Computed values

1. wurtzite Si<sub>0.5</sub>Ge<sub>0.5</sub> (11-20) surface, 3.9 Å film, hydrogen-capped: PBEsol (remark: doubtful: it includes the strain energy of another functional's geometry) surface formation energy with respect to the bulk and H<sub>2</sub> molecules 0.244 J/m2
2. hexagonal diamond Sn (P63/mmc), (10-11) surface, 8.8 Å film, hydrogen-capped: PET-MAD-S 1.6 (machine-learned potential) surface formation energy with respect to the bulk and H<sub>2</sub> molecules 0.627 J/m2
3. wurtzite SnC (11-20) surface, 7.1 Å film, hydrogen-capped: PBEsol (remark: doubtful: it includes the strain energy of another functional's geometry) surface formation energy with respect to the bulk and H<sub>2</sub> molecules -0.235 J/m2
4. trigonal ordered Sn<sub>0.25</sub>Si<sub>0.75</sub> (11-20) surface (P3m1), 4.1 Å film, hydrogen-capped: SCAN (remark: doubtful: it includes the strain energy of another functional's geometry) surface formation energy with respect to the bulk and H<sub>2</sub> molecules 0.130 J/m2
5. Si-I (0 0 1) surface, 14.9 Å film, hydrogen-capped: MACE-MPA-0 (machine-learned potential) surface formation energy with respect to the bulk and H<sub>2</sub> molecules 0.525 J/m2
6. diamond-cubic Ge (1 1 1) surface, 13.1 Å film, hydrogen-capped: PBE+D3(BJ) (remark: doubtful: it includes the strain energy of another functional's geometry) surface formation energy with respect to the bulk and H<sub>2</sub> molecules 0.436 J/m2
7. tetragonal Si<sub>5</sub>C (1 0 0) surface (I-4m2), 7.1 Å film, hydrogen-capped: PBEsol surface formation energy with respect to the bulk and H<sub>2</sub> molecules -0.298 J/m2
8. cubic ordered Sn<sub>0.5</sub>Ge<sub>0.5</sub> (1 1 0) surface (F-43m), 8.8 Å film, hydrogen-capped: PET-MAD-S 1.6 (machine-learned potential) surface formation energy with respect to the bulk and H<sub>2</sub> molecules 0.532 J/m2
9. lonsdaleite (C), (10-10) slab, 4.4 Å film, hydrogen-capped: vdW-DF (remark: doubtful: it includes the strain energy of another functional's geometry) surface formation energy with respect to the bulk and H<sub>2</sub> molecules -0.422 J/m2
10. monoclinic SnGe<sub>5</sub> (0 0 1) surface (C2/m), 10.7 Å film, hydrogen-capped: SevenNet-0 (machine-learned potential) surface formation energy with respect to the bulk and H<sub>2</sub> molecules 0.292 J/m2
11. monoclinic GeSi<sub>2</sub> (0 0 1) surface (C2/c), 12.9 Å film, hydrogen-capped: AM05 (remark: doubtful: it includes the strain energy of another functional's geometry) surface formation energy with respect to the bulk and H<sub>2</sub> molecules 0.113 J/m2
12. trigonal Sn<sub>2</sub>SiGe<sub>3</sub> (11-20) surface (P3m1), 6.4 Å film, hydrogen-capped: WC (remark: doubtful: it includes the strain energy of another functional's geometry) surface formation energy with respect to the bulk and H<sub>2</sub> molecules 0.207 J/m2
13. rhombohedral ordered Sn<sub>0.25</sub>Ge<sub>0.75</sub> (11-20) surface (R3m), 8.3 Å film, hydrogen-capped: PBE+D3 (remark: doubtful: it includes the strain energy of another functional's geometry) surface formation energy with respect to the bulk and H<sub>2</sub> molecules 0.462 J/m2
14. orthorhombic GeSi<sub>5</sub> (1 0 0) surface (Imm2), 5.8 Å film, hydrogen-capped: PBE (remark: doubtful: it includes the strain energy of another functional's geometry) surface formation energy with respect to the bulk and H<sub>2</sub> molecules 0.129 J/m2
15. 2H-SiC (P63mc), (10-10) surface, 10.7 Å film, hydrogen-capped: rSCAN (remark: doubtful: it includes the strain energy of another functional's geometry) surface formation energy with respect to the bulk and H<sub>2</sub> molecules -0.040 J/m2
16. trigonal ordered Ge<sub>0.75</sub>Si<sub>0.25</sub> (11-20) surface (P3m1), 8.0 Å film, hydrogen-capped: r2SCAN (remark: doubtful: it includes the strain energy of another functional's geometry) surface formation energy with respect to the bulk and H<sub>2</sub> molecules 0.299 J/m2
17. tetragonal SnSi<sub>2</sub> (1 0 1) surface (I4<sub>1</sub>/amd), 12.0 Å film, hydrogen-capped: PBEsol surface formation energy with respect to the bulk and H<sub>2</sub> molecules 0.207 J/m2
18. SnSi2Ge3 (P3m1), (11-20) surface, 4.0 Å film, hydrogen-capped: PBEsol surface formation energy with respect to the bulk and H<sub>2</sub> molecules 0.231 J/m2
19. orthorhombic SnSi<sub>5</sub> (0 1 0) surface (Imm2), 11.9 Å film, hydrogen-capped: PBEsol surface formation energy with respect to the bulk and H<sub>2</sub> molecules 0.187 J/m2
20. monoclinic ordered Ge<sub>0.4</sub>Si<sub>0.6</sub> (1 1 0) surface (C2/m), 7.7 Å film, hydrogen-capped: PBE (remark: doubtful: it includes the strain energy of another functional's geometry) surface formation energy with respect to the bulk and H<sub>2</sub> molecules 0.230 J/m2
21. orthorhombic Ge<sub>2</sub>Si (1 0 0) surface (Imma), 5.9 Å film, hydrogen-capped: PET-OMAD-S (machine-learned potential) surface formation energy with respect to the bulk and H<sub>2</sub> molecules 0.253 J/m2
22. monoclinic ordered Ge<sub>0.25</sub>Si<sub>0.75</sub> (0 0 1) surface (C2/m), 13.4 Å film, hydrogen-capped: vdW-DF-cx (remark: doubtful: it includes the strain energy of another functional's geometry) surface formation energy with respect to the bulk and H<sub>2</sub> molecules 0.718 J/m2
23. Sn2GeSi (R3m), (11-20) surface, 4.2 Å film, hydrogen-capped: PBEsol surface formation energy with respect to the bulk and H<sub>2</sub> molecules 0.219 J/m2
24. SiSn (Imm2), (100) surface, 4.2 Å film, hydrogen-capped: r2SCAN surface formation energy with respect to the bulk and H<sub>2</sub> molecules 0.245 J/m2
25. SnSiGe2 (R3m), (11-20) surface, 6.2 Å film, hydrogen-capped: PBE+D3 (remark: doubtful: it includes the strain energy of another functional's geometry) surface formation energy with respect to the bulk and H<sub>2</sub> molecules 0.336 J/m2